According to HSE06 hybrid DFT, missing O atom near the interface of amorphous Al<sub>2</sub>O<sub>3</sub> with amorphous In<sub>3</sub>GaZn<sub>2</sub>O<sub>8</sub> (2.6 Å into the amorphous In3GaZn2O8 from interface 1, total charge +2, reaction: among the atoms of H in the O vacancy + H on a nearby anion, a step that breaks In-H, Zn-H and O-H and forms In-H and O-H) (remark: one path at one site in one model; not checked against measurements) has a reaction energy of 0.10 eV.
According to ωB97M-V//PBE0-D3(BJ), the gas-phase reaction [InCl2(NH2)]2 → 2 InCl2(NH2) (remark: not checked against measurements) has a 298 K dissociation enthalpy of 240.3 kJ/mol, a reaction Gibbs free energy at 298 K and 1 bar of 175 kJ/mol, a reaction Gibbs free energy at 500 K and 1 bar of 128 kJ/mol and a reaction Gibbs free energy at 700 K and 1 bar of 80 kJ/mol.
According to DFT (PBEsol), fcc copper(111) / fcc rhodium(111) (energetically preferred of 3 small samples, layers given bottom to top with 13 and 12 surface cells, strained no more than 1.1%, upper close-packed rows at 16° to the lower, approx. 25% of atoms randomly exchanged between the two atomic layers at the interface) (remark: the same calculation in r2SCAN missed its lab check; the mixing is imposed, and needn't be stable) has an interfacial work of adhesion between the Cu underlayer and the Rh overlayer, with the demixing contribution included of 3.30 J/m².
At the transition-state theory on PBEsol level, a single Mo adatom on Ta(110) with Co in a quarter of its top layer (remark: not checked against measurements; the adatom is metastable, as it's lower once it enters or rearranges the surface; the added element's arrangement is assumed; the prefactor is assumed, and may be tenfold off) shows an exchange rate per path with a surface atom at 25 °C of 2e+09 s⁻¹, an exchange rate per path with a surface atom at 100 °C of 9.4e+09 s⁻¹, an exchange rate per path with a surface atom at 250 °C of 5.5e+10 s⁻¹ and an exchange rate per path with a surface atom at 400 °C of 1.5e+11 s⁻¹.
According to ωB97M-V//ωB97X-D3(BJ), gaseous SiMe(SH) (name: methyl(sulfanyl)silicon) has a Si-centred 3p character of the orbital holding the additional electron in the structurally relaxed anion of 85 %, a S-centred 3p character of the orbital holding the additional electron in the structurally relaxed anion of 9 % and a r<sub>rms</sub> (added-electron orbital, anion at its optimized geometry) of 2.1 Å.
At the ωB97M-V/SMD//B3LYP-D4 with 12 explicit outer waters level, [Ta(C<sub>2</sub>H<sub>6</sub>O<sub>7</sub>P<sub>2</sub>)(OH)<sub>3</sub>(H<sub>2</sub>O)](aq) (octahedral, singlet, ligand bound by 2 phosphoryl O, protonated at alcohol O and phosphoryl O ×2; ligand, in any protonation state: 1-hydroxyethane-1,1-diphosphonate) shows a Σq_IAO(outer H2O) of 0.45 e.
At the r2SCAN meta-GGA level, wurtzite ZnO with Be on 8.33% of the cation sites ((0001) film at +1% biaxial strain, one quasi-random Zn44Be4O48 cell) (remark: not checked against measurements) shows a cell length a of 3.220 Å and a cell length c of 5.086 Å.
According to transition-state theory on rev-vdW-DF2//r2SCAN+rVV10, the etch step Cl2(g) → Cl (held as an anion, near the surface but with no covalent bond to it) + Cl (on the site's own Ge and its neighbour Si), with the surface's Ge-Si (the named bond) parted (the first reaction of Cl2 near the Ge-Si dimer bond of (*Si)2(*SiCl)GeCl) on Cl-terminated Si<sub>0.5</sub>Ge<sub>0.5</sub>(100)-(2×1) surface with one Cl per dimer atom (initial bond lengths at one Si site: Si–Cl 2.04 Å, Si–Ge 2.38, 2.39, 2.46 Å, cell area 1.22 nm²) (remark: r2SCAN+rVV10 missed its lab check on barriers; another bond may react more easily; one random arrangement of the alloy) has a log10 of the rate per empty site in s⁻¹ for gas-phase reactant at 1 Torr crossing the barrier at 25 °C of -2.7, a log10 of the rate per empty site in s⁻¹ for gas-phase reactant at 1 Torr crossing the barrier at 250 °C of -0.5, a log10 of the rate per empty site in s⁻¹ for gas-phase reactant at 1 Torr crossing the barrier at 600 °C of 0.8, a base-10 logarithm of the forward rate constant in s⁻¹ at 25 °C, with the adsorbed state as the initial state of 4.3 and a base-10 logarithm of the forward rate constant in s⁻¹ at 250 °C, with the adsorbed state as the initial state of 7.5.
According to transition-state theory on r2SCAN+rVV10, the reaction HfCp2Me2 → C12H15Hf* + H* (by C-H scission; HfCp2Me2 = bis(cyclopentadienyl)dimethylhafnium) on clean W(110) surface (10 Pa gas pressure, 1.13 nm² cell) (remark: this method missed its lab check on sticking probabilities; a higher saddle may lie on the way; a lower path may exist; the adsorbed molecule has a nearly broken bond; with estimated vibrations) has an Arrhenius E<sub>a</sub> of the reaction from the adsorbed state at 250 °C of 2.66 eV, a log10(A / s⁻¹) for the reaction from the adsorbed state at 250 °C of 13.4 and a log10[k(250 °C)/s⁻¹] for the adsorbed precursor state reacting of -12.2.
According to HSE06+rVV10 on r2SCAN+rVV10 geometries, one Bi atom on free-standing monolayer 1T-SnS2 with two S vacancies, one in each face and as close as they can be (remark: not checked against measurements) has an activation energy for penetration of the sheet from the site where it lands of 1.85 eV and an E<sub>b</sub> for penetration through the sheet, from the most stable site of 2.02 eV.
According to RPBE on rescaled rev-vdW-DF2 geometries, a layer of atomic O on the Ir(111) surface (5.2 × 10¹⁴ O atoms/cm²) (remark: the same calculation in rev-vdW-DF2 missed its lab check on pure metals) has a mean adsorption energy per O atom (O taken from gaseous H2O minus H2, negative if exothermic) of 0.93 eV.
At the r2SCAN+rVV10 level, the P21/c monoclinic phase of ZrO<sub>2</sub> with Zn dopants at 3.12% of cation sites and charge-neutralizing O vacancies at 1.56% of sites (-2% biaxial strain relative to the polar phase's (001) plane, lowest-energy orientation for this phase, one Zr<sub>31</sub>ZnO<sub>63</sub> SQS cell) shows an average volume per cation of 33.98 Å3 and a mean in-plane stress (tensile positive) of -9.2 GPa.
According to r2SCAN meta-GGA, O interstitial defect in amorphous InGaZnO<sub>4</sub> (at a site where it rests at charge 0 as a peroxide ion, with O bonded to Ga at 2.05 Å, and O bonded to In at 2.15 Å, In at 2.21 Å, In at 2.65 Å) (remark: a learned potential made the glass; not checked against measurements, and a related check on crystals missed; a single hole may be bound too weakly; one site in one model) has an effective electron–electron correlation energy U of -0.09 eV.
At the ωB97M-V/C-PCM//B3LYP-D4 level, aqueous-phase Si-N cleavage by HF + H<sub>3</sub>PO<sub>4</sub> in Si(NHSiH<sub>3</sub>)<sub>2</sub>F-NHSiH<sub>3</sub> (SiN cluster model) (reactants plus 3 explicit H2O, preformed etchant complex conc. 1 M, associative mechanism) (remark: this method missed its lab check; ωB97M-V's Si-N barriers are far below those from measured etch rates) shows a Gibbs energy of activation at 25 °C taken as the largest increase from the reactants or any preceding minimum on or off the reaction path of 60.7 kJ/mol and a per-bond log10 TST rate (rate in s⁻¹) for 1 M preassociated etchant at T = 25 °C of 2.2.
At the r2SCAN with semicore states level, an In atom (bonded to 5 O at 2.05 to 2.20 Å) in amorphous In-Ga-Zn oxide (In:Ga:Zn = 5:1:3) (defect-free, quenched sample 3) (remark: such values missed their lab check, which had only other elements; a learned potential made the glass) shows a ¹¹⁵In quadrupolar coupling constant C_Q of -130 MHz.
According to r2SCAN on HSE06 geometries, Cl at the C position (ClC) in 4H-silicon carbide (4H polytype, charge 0, spin 1/2, on the hexagonal site of C, about Cs symmetry, nucleus: Si with 4 C at 1.89 to 1.90 Å and 1 Si at 2.64 Å, 2.64 Å from the atom with the most spin) (remark: the isotropic part lacks core polarization) has a ²⁹Si Fermi contact term of -22.3 MHz and an anisotropic HF interaction constant b for ²⁹Si (defined by A∥ = a + 2b) of -0.96 MHz.
According to r2SCAN + a Boltzmann size-effect model, ThCr2Si2-type ScCo<sub>2</sub>Si<sub>2</sub> ((001) single crystal, in-plane transport perpendicular to [100], fully diffuse surface scattering (p = 0)) (remark: not checked against measurements; its bulk resistivity comes from a calculation that missed its lab check) has a film resistivity ρ at t = 5 nm, T = 295 K of 40.0 micro-ohm cm, a film resistivity ρ at t = 10 nm, T = 295 K of 29.9 micro-ohm cm and a film resistivity ρ at t = 20 nm, T = 295 K of 24.2 micro-ohm cm.
According to LC-ωPBE-D3(BJ)/SMD//B3LYP-D4 with no outer waters, the aqueous conversion of [Cu(SO4)(H2O)3]⁻ (roughly tetrahedral, singlet, ligand bound by 1 sulfuryl O) to [Cu(SO4)(H2O)]⁻ (linear, singlet, ligand bound by 1 sulfuryl O) (balanced by liquid water; ligand, in any protonation state: sulfate) (remark: not checked against measurements) has a standard free energy change ΔG° at 25 °C of -11.9 kJ/mol.
At the PBEsol on r2SCAN geometries level, an extra In atom in amorphous SiO<sub>2</sub> with one OH group per six Si (defect charge +3, E<sub>F</sub> at mid-gap, mean over cells (lowest-energy site in each)) (remark: not checked against measurements; the glass is a bond-switching model; the glass settled further in some cells) shows a solution energy referenced to bulk In of 5.87 eV and a solution energy relative to a free In atom of 3.15 eV.
At the DD-RSH-CAM level, Co at the Ge position (CoGe) in alpha-germanium telluride shows a nearest-neighbor Co-Te distance (charge state 0) of 2.77 Å and a Δr(Co) from the lattice site, q = 0 of 0.04 Å.
According to r2SCAN-D4//ωB97X-D3(BJ), the gas-phase ion-pair formation e⁻ + InMe(nPr) → InMe⁻ + nPr⁺ (rearranged) + e⁻ (remark: not checked against measurements) has a thermodynamic threshold (T = 0 K) of 7.83 eV.
At the ωB97M-V/SMD//B3LYP-D4 level, the first intermediate in the aqueous cleavage of the Si-O bond of Si(OH)3-OSiH3 (a cluster model of SiO2) by water (4 further explicit waters, in pure water, associative path; at this point: adduct) shows a Wiberg index of the scissile Si–O bond to the leaving group of 0.55, an intrinsic atomic orbital (IAO) charge on the Si center of 1.86 e and a partial charge on the leaving oxygen from intrinsic atomic orbital analysis of -1.04 e.
At the HSE06 on r2SCAN geometries level, an O atom (bonded to 3 In; to 4 In without the defect; 2.91 Å from the defect) at interstitial H (charge -1; as H on metal; nearest metals In at 2.0 Å, In at 2.0 Å, In at 2.8 Å, In at 2.9 Å and In at 3.0 Å) in amorphous In-Ga-Zn oxide (In:Ga:Zn = 3:1:1) (remark: such values missed their lab check; a learned potential made the glass; usually not the lowest form at this charge; includes a lasting rearrangement of the glass) shows a nuclear quadrupole coupling constant C_Q of ¹⁷O of 6.60 MHz.
According to HSE06 ΔSCF on r2SCAN+rVV10 geometries, a C atom (bonded to 3 H and Al; one of 3 alike) of intact adsorbed AlMe3 on OH-terminated MgO(111) with a bridging OH density of 13.1 nm⁻² (adsorbed at an areal density of 1.09/nm²) (remark: not checked against measurements) has a C 1s binding energy shift relative to C bonded to 3 H and Al in gas-phase trimethylaluminum of -3.11 eV.